magnesium- and hafnium-codoped wurtzite AlN, with 8.33% and 8.33% of cation sites occupied, respectively, (0001) film under -2% biaxial strain, one quasirandom Al40Mg4Hf4N48 supercell, lowest of the unconstrained polarization-reversal paths found, 48 f.u. reversed | HSE06 on r²SCAN+rVV10 geometries (remark: not checked against measurements) | switching barrier 89.9 meV per formula unit
reaction of adsorbed H2 with adsorbed F to give adsorbed HF and adsorbed H on Rh(111) pre-covered with 11.9 F atoms per nm², surface cell area 1.01 nm² | r²SCAN+rVV10//rev-vdW-DF2 (remark: the same calculation in rev-vdW-DF2 missed its lab check on clean surfaces' barriers; the slab's lower magnetic state isn't used) | activation barrier from the separately adsorbed reactants 0.27 eV
bare h-La2O3(0001), surface O atom (bonded to 4 La; 0.7 Å below the adsorbate-free surface's top heavy atom) beside reacted SiHMe3 (split into C3H9Si (on O) and H (on La)), 0.83 nm⁻² coverage | PBEsol ΔSCF on r²SCAN+rVV10 geometries (remark: its lab check passed, but had no case like this; other products may be lower; a little less sure, as it converged slowly) | core-level O 1s binding energy (from the vacuum level of the adsorbate-free surface, calibrated to one measured line) 533.40 eV
Zn substituting for Al at the Σ5 (310)[001] symmetric tilt grain boundary in CsCl-type RhAl, one solute atom per 0.84 nm² | DFT-PBEsol (remark: not checked against measurements) | segregation energy from a substitutional site in bulk RhAl (negative if bound) (most stable site) -0.13 eV
rhombohedral BaTiO3 [R3m], Mn on the Ti site | DD-RSH-CAM (remark: the carriers may be the host's own; a charge may not be stable; a further charge may be stable; this method missed its lab check) | lowest stable charge -3 e
BP/WSSe bilayer with BP on top and WSSe ordered S-W-Se from the bottom, in AbA Ca stacking, site letters run upward, cations lowercase and anions uppercase, layers constrained to equal in-plane lattice constants | rev-vdW-DF2 (remark: not checked against measurements) | valence band maximum relative to the vacuum above -5.081 eV | conduction band minimum relative to the vacuum above -4.384 eV
single Zr adatom at a triangular-microfacet step edge (B step) on the (111) face of Al | transition-state theory on RPBE with r²SCAN+rVV10's prefactor (remark: the same calculation in r2SCAN+rVV10 missed its lab check on barriers; the adatom is metastable, as it's lower once it enters or rearranges the surface; the prefactor is assumed, and may be tenfold off) | rate per path of hopping on the terrace (25 °C) 1.3e+09 s⁻¹ | rate per path of hopping on the terrace (100 °C) 5.6e+09 s⁻¹ | rate per path of hopping on the terrace (250 °C) 3e+10 s⁻¹ | rate per path of hopping on the terrace (400 °C) 7.7e+10 s⁻¹
SiO2-covered 4H-SiC(1-100), added C atom (bonded to 3 C at 1.55 to 1.57 Å; 2.3 Å into the 4H-SiC from the interface) at C on Si's site (charge -1; spin moment 1 μB; 2.3 Å into the 4H-SiC from the interface) in a stack | hybrid DFT (HSE06) (remark: one small model of the interface) | intrinsic-atomic-orbital (IAO) charge of C (ground state) -0.01 e
the gas-phase protolysis Ni(CH2CHCH2)2 + CH3CH2OH → Ni(CH2CHCH2)(CH3CH2O) + CH3CHCH2 | CCSD(T)//ωB97X-D3(BJ) (remark: the same calculation in ωB97M-V missed its lab check on transition metals' reaction enthalpies; a large T1 diagnostic) | reaction enthalpy at 298 K 55.1 kJ/mol
reaction Zr(CH3O)(MeCp)(CH3)* → Zr(MeCp)(CH3)* + CH3O* on Al-terminated D023-ZrAl3(110) | RPBE//rev-vdW-DF2 (remark: this method puts whole depositions too far uphill) | reaction energy (each species adsorbed separately) -0.42 eV
alpha-Al2O3 [R-3c], Ca on Al's site next to Mg on Al's site, charge -1, spin 1/2, about C1 symmetry, nucleus: Ca with 6 O at 2.08 to 2.33 Å, part of the defect, 2.12 Å from the atom with the most spin | DD-PBE0 on HSE06 geometries | quadrupole coupling eQVzz/h of ⁴³Ca -4.96 MHz | net spin on the atom (in its Voronoi cell) 0.018 electrons
α-cristobalite SiO2(101) surface with 4.9 single silanol groups per nm², band of the bend of OH bonded to Hf and Si (one mode per cell) at the reacting site before the step O-HfCl3* + MeNH2 → O-HfCl2(NHMe)* + HCl (earlier: HfCl4 binds at O-H and loses Cl as HCl), cell area 1.6 nm² | r²SCAN+rVV10 (remark: not checked against measurements) | infrared intensity (per cell, field normal to the surface) 140 km/mol
aqueous-phase reaction of [Cd(H3SiO4)(H2O)5]⁺ with H3SiO4⁻ giving [Cd(H3SiO4)2(H2O)4] + H2O, ligand, in any protonation state: silicate | PBE0-D3(BJ)/SMD//B3LYP-D4 with 12 explicit outer waters (remark: the same calculation in ωB97M-V/SMD missed its lab check; the method's mean absolute error on like measurements is 3.3 log units) | log10 of the binding constant at 25 °C 2.7
non-crystalline Al2O3 layer over a non-crystalline InGa3Zn2O8 underlayer, O atom (bonded to 1 Al at 1.77 Å, 1 Ga at 1.88 Å and 1 Zn at 1.99 Å; bonded to the added Al; 1.5 Å into the amorphous InGa3Zn2O8 from the interface) at Al on Ga's site (charge 0; 2.1 Å into the amorphous InGa3Zn2O8 from the interface) in a stack | HSE06 ΔSCF (remark: atoms' shifts narrowly missed their lab check; one small model of the interface) | core-level O 1s binding-energy shift (relative to the mean line inside the amorphous InGa3Zn2O8 without the defect) -0.40 eV
Si(100)-(2×1):Br with Br–Si–Si–Br dimers, surface Si atom (bonded to 3 Si, and to C of the adsorbate; 2.0 Å below the adsorbate-free surface's top heavy atom) beside reacted InMe3 (split into C2H6BrIn (with Br from the slab, with no bond to the surface) and CH3 (on Si)), 0.85 nm⁻² coverage | r²SCAN ΔSCF on r²SCAN+rVV10 geometries (remark: its lab check passed, but had no case like this; other products may be lower) | core-level Si 2p3/2 binding energy (from the vacuum level of the adsorbate-free surface, calibrated to one measured line) 104.75 eV | core-level Si 2p3/2 binding-energy shift (relative to the substrate's own line) 0.06 eV | initial-state part of the Si 2p3/2 shift (relative to the substrate's own line) -0.17 eV | final-state (screening) part of the Si 2p3/2 shift (relative to the substrate's own line) 0.23 eV
PtAl2 [Fm-3m], Sc on Al's site | optB86b-vdW on r²SCAN geometries (remark: not checked against measurements) | solution energy (against bulk Sc and bulk Al) -0.06 eV